## Ba3AsBr3 (space group Pm-3m, No. 221)
MS0 results
E_form: -2.09 eV per atom

## Al3MnTiHf2 (space group P6mm, No. 183)
HSE06 results
remark: doubtful
density of states N(E) averaged over approximately EF ± 0.2 eV: 0.274 states/eV per atom
spin polarization P close to the Fermi level: 44.31 %
maximum local spin moment: 3.861 μB

## Mg4Sr2Ba2Si3Ge (space group I4mm, No. 107)
optB88-vdW results
density of states N(E) averaged over approximately EF ± 0.4 eV: 0.151 states/eV per atom

## CaCu2Ge2 (space group I4/mmm)
PBEsol results
E_form: -0.42 eV per atom

## Al3Ga4N5P2 (space group Cm, No. 8)
PET-MAD-S 1.6 (machine-learned potential) results
bulk elastic modulus: 142 GPa

## Bi2AgRuO6 (space group R3, No. 146)
r2SCAN results
maximum local spin moment: 1.643 μB

## Zn5BeSe6 (space group P3m1, No. 156)
HSE06 results
theoretical band gap: 2.71 eV

## ZnMnLa6N2 (space group I4/mmm, No. 139)
HSE06 results
magnetization M: 0.21 μB/atom

## Sr2MgBi2 (space group Cmc21)
PBEsol results
lowest Γ-point phonon frequency excluding acoustic modes (imaginary reported as negative): 44.94 cm⁻¹
directionally averaged lattice thermal conductivity κL at 300 K: 1.158 W/(m K)
lattice thermal conductivity (κxx + κyy + κzz)/3 at 300 K with one isotope per element: 1.163 W/(m K)

## HgCd5Se4Te2 (space group P3m1, No. 156), uniaxial strain ∥ [11-20]: +1.5%
r2SCAN results
average volume per atom: 31.2 Å³/atom

## In4NP2As (space group R3m, No. 160)
HSE06 results
lowest Γ-point phonon frequency excluding acoustic modes (imaginary reported as negative): 38.96 cm⁻¹

## lead chloride (space group P21/m, No. 11), +1.5% biaxial strain in (100), no Poisson relaxation
SevenNet-l3i5 (machine-learned potential) results
remark: without LO-TO splitting
highest Γ-point phonon frequency: 176 cm⁻¹

## Cu5Pd3 (space group Cmmm, No. 65), uniaxial strain ∥ [001]: +1.6%
HSEsol results
remark: doubtful: it relaxed to a cell whose proportions differ from the given one's by over 8%
average volume per atom: 12.7 Å³/atom

## KAg3TiSe4 (space group P-43m)
r2SCAN+D3(BJ)-ATM results
E_form: -0.77 eV per atom

## InB3N4 (space group P-43m, No. 215), (111) biaxial strain, ε = +1%
HSE06 results
theoretical band gap: 4.56 eV

## TaTlLiKSe4 (space group I222, No. 23)
HSE06 results
remark: doubtful
conduction-band effective mass: 0.88 m₀